| Compound | Functional | Remark | Result |
|---|---|---|---|
| *OOH → *OH + *O over Ru(0001) | harmonic transition-state theory on RPBE//rev-vdW-DF2 | a bond is so stretched that an adsorbate may be little more than its pieces; the path may not begin at the reactant's pose; no saddle was found on the path | log10(k<sub>1</sub>/s⁻¹), forward step, T = 200 °C 12.9; log10(k<sub>1</sub>/s⁻¹), forward step, T = 300 °C 13.0; log10(k<sub>1</sub>/s⁻¹), forward step, T = 400 °C 13.1 |
| surface decomposition of SiH<sub>2</sub>I* to SiH<sub>2</sub>* + I* on the Si termination of tetragonal-phase MoSi<sub>2</sub>(112) | harmonic transition-state theory on optB88-vdW//rev-vdW-DF2 | the same calculation in rev-vdW-DF2 missed its lab check on barriers | log10(k<sub>1</sub>/s⁻¹), forward step, T = 200 °C 8.1; log10(k<sub>1</sub>/s⁻¹), forward step, T = 300 °C 8.8; log10(k<sub>1</sub>/s⁻¹), forward step, T = 400 °C 9.3; log10 of the reverse reaction rate per site in s⁻¹ at unit coverages and 300 °C 5.2 |
| ring-opening reaction of cyclo[C(CH<sub>2</sub>CH<sub>3</sub>)(O)CCCHCHCH]* to adsorbed CH<sub>3</sub>CH<sub>2</sub>C(O)CCCHCHCH over Mo(321) | harmonic transition-state theory on r²SCAN+rVV10//rev-vdW-DF2 | the same calculation in rev-vdW-DF2 missed its lab check on barriers | log10(k<sub>1</sub>/s⁻¹), forward step, T = 200 °C 8.7; log10(k<sub>1</sub>/s⁻¹), forward step, T = 300 °C 9.5; log10(k<sub>1</sub>/s⁻¹), forward step, T = 400 °C 10.0; log10 k<sub>b</sub>(300 °C) in s⁻¹, backward reaction 5.2 |
| the reaction MoO2(NH3)Cl2* → MoO2(NH3)Cl* + Cl* on Mo/N-terminated β-Mo2N(001) | harmonic transition-state theory on r²SCAN+rVV10//rev-vdW-DF2 | the same calculation in rev-vdW-DF2 missed its lab check on barriers | log10(k<sub>1</sub>/s⁻¹), forward step, T = 200 °C 9.3; log10(k<sub>1</sub>/s⁻¹), forward step, T = 300 °C 9.9; log10(k<sub>1</sub>/s⁻¹), forward step, T = 400 °C 10.4; log10 of the reverse reaction rate per site in s⁻¹ at unit coverages and 300 °C 12.0 |
| CH<sub>2</sub>C(a) → CHC(a) + H(a) on the Si-terminated (110) face of Mo<sub>3</sub>Si | harmonic transition-state theory on r²SCAN+rVV10//rev-vdW-DF2 | the same calculation in rev-vdW-DF2 missed its lab check on barriers | log10(k<sub>1</sub>/s⁻¹), forward step, T = 200 °C 2.5; log10(k<sub>1</sub>/s⁻¹), forward step, T = 300 °C 4.3; log10(k<sub>1</sub>/s⁻¹), forward step, T = 400 °C 5.6; log10 of the reverse reaction rate per site in s⁻¹ at unit coverages and 300 °C 8.4 |
| surface dissociation step CH<sub>2</sub>NH<sub>2</sub>* + * → CH<sub>2</sub>NH* + H* on N/Ti-terminated TiN(100) | harmonic transition-state theory on r²SCAN+rVV10//rev-vdW-DF2 | the same calculation in rev-vdW-DF2 missed its lab check on barriers | log10(k<sub>1</sub>/s⁻¹), forward step, T = 200 °C 0.4; log10(k<sub>1</sub>/s⁻¹), forward step, T = 300 °C 2.5; log10(k<sub>1</sub>/s⁻¹), forward step, T = 400 °C 3.9; log10 of the reverse reaction rate per site in s⁻¹ at unit coverages and 300 °C 7.7 |
| reaction of adsorbed H<sub>2</sub>O with adsorbed O to form 2 adsorbed OH on aluminum-terminated RuAl(100) | harmonic transition-state theory on rev-vdW-DF2 | this method missed its lab check on barriers; no saddle, as the path falls straight to the products | 200 °C forward rate constant per site at unit coverages, log10(k/s⁻¹) 13.0; 300 °C forward rate constant per site at unit coverages, log10(k/s⁻¹) 13.1; 400 °C forward rate constant per site at unit coverages, log10(k/s⁻¹) 13.1; log10 of the reverse reaction rate per site in s⁻¹ at unit coverages and 300 °C 4.8 |
| cyclo[CCCH<sub>2</sub>CH<sub>2</sub>CHCHCHCH<sub>2</sub>]* + * → cyclo[CCCH<sub>2</sub>CH<sub>2</sub>CCHCHCH<sub>2</sub>]* + H* over Rh(211) | harmonic transition-state theory on rev-vdW-DF2 | this method missed its lab check on barriers | log10(k<sub>1</sub>/s⁻¹), forward step, T = 200 °C 6.3; log10(k<sub>1</sub>/s⁻¹), forward step, T = 300 °C 7.5; log10(k<sub>1</sub>/s⁻¹), forward step, T = 400 °C 8.3; log10 of the reverse reaction rate per site in s⁻¹ at unit coverages and 300 °C 8.2 |
| the reaction Al(EtCp)Cl* → AlCl* + (EtCp)* on Al/Ir-terminated IrAl(110) | harmonic transition-state theory on rev-vdW-DF2 | this method missed its lab check on barriers | log10(k<sub>1</sub>/s⁻¹), forward step, T = 200 °C 10.2; log10(k<sub>1</sub>/s⁻¹), forward step, T = 300 °C 10.7; log10(k<sub>1</sub>/s⁻¹), forward step, T = 400 °C 11.1; log10 of the reverse reaction rate per site in s⁻¹ at unit coverages and 300 °C 10.7 |
| reaction (MeCp)* → cyclo[C(CH2)CHCHCHCH]* + H* on Ir(211) | harmonic transition-state theory on optB88-vdW//rev-vdW-DF2 | the same calculation in rev-vdW-DF2 missed its lab check on barriers | log10(k<sub>1</sub>/s⁻¹), forward step, T = 200 °C 8.5; log10(k<sub>1</sub>/s⁻¹), forward step, T = 300 °C 9.4; log10(k<sub>1</sub>/s⁻¹), forward step, T = 400 °C 10.1; log10 of the reverse reaction rate per site in s⁻¹ at unit coverages and 300 °C 4.9 |
| reaction SiF* → F* + Si* on Si/Ti-terminated Ti5Si3(0001) | harmonic transition-state theory on rev-vdW-DF2 | this method missed its lab check on barriers; the program warned about an electronic state | log10(k<sub>1</sub>/s⁻¹), forward step, T = 200 °C 11.0; log10(k<sub>1</sub>/s⁻¹), forward step, T = 300 °C 11.3; log10(k<sub>1</sub>/s⁻¹), forward step, T = 400 °C 11.5; log10 of the reverse reaction rate per site in s⁻¹ at unit coverages and 300 °C 0.9 |
| elementary step Ni(PF<sub>3</sub>)<sub>3</sub>* → Ni(PF<sub>3</sub>)<sub>2</sub>* + PF<sub>3</sub>* on NiSi(111) with mixed Ni/Si termination | harmonic transition-state theory on rev-vdW-DF2 | this method missed its lab check on barriers; an earlier saddle may be higher | log10(k<sub>1</sub>/s⁻¹), forward step, T = 200 °C 7.2; log10(k<sub>1</sub>/s⁻¹), forward step, T = 300 °C 8.1; log10(k<sub>1</sub>/s⁻¹), forward step, T = 400 °C 8.7; log10 of the reverse reaction rate per site in s⁻¹ at unit coverages and 300 °C 3.2 |